Computed values

- Ir3Mg on amorphous HfO2: r2SCAN with HSE06 band edges (remark: a learned potential made the glass; doubtful) hole barrier 3.765 eV
- In2Se3-oct on GaTe: HSE06 with r2SCAN's spin-orbit shift theoretical lower sheet's gap 2.105 eV, theoretical upper sheet's gap 1.504 eV
- MoSe2(0001) (P63/mmc)/Mg4Nb2O9(0001) (P-3c1): r2SCAN+rVV10 with HSE06 band edges valence offset (film less substrate) 0.86 eV, conduction offset (film less substrate) -2.98 eV
- Cd0.75Mg0.25Se/GaSb on GaSb(110): HSE06 + spin-orbit coupling (remark: this method failed a lab check: barrier for electrons) electron barrier from the first layer into the second 0.459 eV
- interface between Pt(111) and MgTiO3(10−14): r2SCAN+rVV10 with HSE06 band edges electron barrier 1.90 eV
- interface of InAs0.625P0.1875Sb0.1875 with HgMgSe (31.25% Hg) grown on GaSb(110): HSE06 + spin-orbit coupling (remark: this method failed a lab check: barrier for electrons) electron barrier from the first layer into the second 0.356 eV
- P63/mmc MoTe2(0001) on Pnma SrV2O6(100): r2SCAN+rVV10 work of separation 0.19 J/m², shortest distance across 3.05 Å, interface dipole -1.57 eV
- P-3m1 SrMg2Sb2(0001) on Pn-3m SiC2N4(111): r2SCAN+rVV10 shortest distance across 2.13 Å